Computed values

a-In–Ga–Zn–O with cation ratio In:Ga:Zn = 1:2:1, O atom (bonded to 2 In and 1 Ga at 1.79 to 2.25 Å), defect-free, melt-quenched sample 5
functional: DFT (r2SCAN)
remark: such values missed their lab check; a learned potential made the glass
¹⁷O quadrupolar coupling constant C_Q: 4.72 MHz
EFG asymmetry parameter η: 0.79

a-In–Ga–Zn–O with cation ratio In:Ga:Zn = 4:1:1, O atom (bonded to 3 In and 1 Ga; 3.92 Å from the defect) at an O vacancy with one H 4.1 Å away (charge -1; as H on metal; the missing O was bonded to 3 In and 1 Ga; the metals nearest to the vacant site are In at 1.6 Å, In at 1.7 Å, In at 2.5 Å, In at 3.3 Å and In at 3.4 Å)
functional: HSE06 on r²SCAN geometries
remark: such values missed their lab check; a learned potential made the glass; it may ionize in a larger cell; metals trap two of the electrons, and in HSE06 such forms are almost never as stable as charge +1
¹⁷O quadrupolar coupling constant C_Q: 4.09 MHz

diffusion of the pair of substitutional As and a vacancy on Si sites along the (114)[1-10] symmetric tilt grain boundary in C11b MoSi2
functional: DFT (r2SCAN)
remark: not checked against measurements
ΔE<sub>seg</sub> (reference: same defect in bulk MoSi<sub>2</sub>, negative = segregation favored): -2.36 eV

gas-phase reaction W(CO)5(NMe3) → W(CO)4(NMe3) + CO
functional: PBE0-D3(BJ)
remark: this method missed its lab check
molar reaction entropy Δ_rS_m at 298 K and 1 bar: 160 J/(mol K)

a-In-Zn-O (cation ratio In:Zn = 1:3), O atom (bonded to 1 In and 3 Zn; 3.48 Å from the defect) at an O vacancy with one H 3.0 Å away (charge -1; as H on metal; the missing O was bonded to 1 In and 3 Zn; the metals nearest to the vacant site are Zn at 1.4 Å, Zn at 1.5 Å, In at 2.1 Å, Zn at 2.5 Å and Zn at 3.2 Å)
functional: LAK on r²SCAN geometries
remark: such values missed their lab check; a learned potential made the glass; it may ionize in a larger cell; metals trap two of the electrons, and in HSE06 such forms are almost never as stable as charge +1
¹⁷O quadrupolar coupling constant C_Q: -2.23 MHz

gaseous RuF3(NH2), name: amidotrifluororuthenium
functional: binary-encounter-Bethe (BEB) theory on G0W0 levels//ωB97X-D3(BJ)
remark: not checked against measurements; a ground state's spin is unsure
total ionization cross section at an incident electron energy of 12 eV: 0.0600 Å²
total ionization cross section at an incident electron energy of 15 eV: 0.636 Å²
total ionization cross section at an incident electron energy of 20 eV: 2.70 Å²
total ionization cross section at an incident electron energy of 30 eV: 6.12 Å²
total ionization cross section at an incident electron energy of 50 eV: 9.53 Å²
total ionization cross section at an incident electron energy of 70 eV: 10.8 Å²

homogeneous gas reaction in which IrF<sub>6</sub> and Ga(CH<sub>3</sub>)<sub>3</sub> swap ligands to yield Ir(CH<sub>3</sub>)F<sub>5</sub> and Ga(CH<sub>3</sub>)<sub>2</sub>F
functional: ωB97X-D3(BJ)
R_Ir–F (reacting bond in reactant 1): 1.83 angstrom
first-reactant Mayer bond order for the Ir–F bond that undergoes reaction: 0.96
Hirshfeld charge of Ir in the first reactant: 0.87 e
Ga–C bond length (reacting bond, second reactant): 1.97 angstrom
MBO of the reacting Ga–C bond in reactant 2: 1.03
Hirshfeld charge on Ga in the second reactant: 0.52 e

HfZrO<sub>4</sub> (space group Pc, No. 7), pair made of N on the O site and Sr on the Hf site, ordered alloy, lowest-energy configuration for each charge state
functional: hybrid DFT (HSE06)
remark: not checked against measurements
V<sub>rel</sub> (q = +2, E<sub>F</sub> = VBM): 18.3 Å³
relaxation volume in charge state +2 with the Fermi level at the conduction band minimum: 21.8 Å³

product complex of the gas-phase silylation NiCp(NO) + SiH4 → Ni(SiH3)(NO) + CpH, calculated as a singlet
functional: ωB97X-D3(BJ)
remark: spin-contaminated
interatomic distance R(Ni-C) for the bond cleaved during the reaction: 2.08 angstrom
MBO of the Ni–C bond that breaks in the reaction: 1.49
interatomic distance R(H-Si) for the bond cleaved during the reaction: 2.66 angstrom
MBO of the H–Si bond that breaks in the reaction: 0.00
Ni-Si bond distance (bond that forms during the reaction): 2.29 angstrom
bond order (Mayer) of the Ni–Si bond formed on going from reactants to products: 0.64

Ga<sub>7</sub>AlAs<sub>8</sub> (space group F-43m, No. 216), Mo on the Al site, chemically ordered alloy
functional: hybrid DFT (HSE06)
distance between Mo and its nearest neighbor As in the +1 charge state: 2.46 angstrom
off-centre displacement of the Mo atom at charge +1: 0.06 angstrom
distance between Mo and its nearest neighbor As in the 0 charge state: 2.48 angstrom
off-centre displacement of the Mo atom at charge 0: 0.07 angstrom
distance between Mo and its nearest neighbor As in the -1 charge state: 2.43 angstrom
off-centre displacement of the Mo atom at charge -1: 0.03 angstrom

SiC (space group P6<sub>3</sub>mc, No. 186), cleavage fracture along a (0001) sheet of H_i defects, 4H, 6.1 H/nm² = 1 H per 2 primitive in-plane cells, charge-neutral supercell, cut across a 1.89 Å gap between atomic planes, Si termination on one face and C on the other
functional: PBEsol on rescaled r²SCAN geometries
remark: not checked against measurements
ideal cleavage strength (rigid separation, estimated at the opening where the r2SCAN stress peaks): 26.3 GPa
relative change in maximum cleavage stress with respect to the pristine crystal, estimated at the separation where the r²SCAN traction peaks: -52.6 %

bare (001) surface of C54-TiSi<sub>2</sub>, adsorbed atomic Br, surface concentration Γ = 0.64 nm⁻²
functional: r²SCAN on r²SCAN+rVV10 geometries
remark: the thin slab distorts; the surface is metastable, as it has a lower form; includes a rearrangement of the slab; a bond of the surface opens
work function of the adsorbate-covered surface: 4.30 eV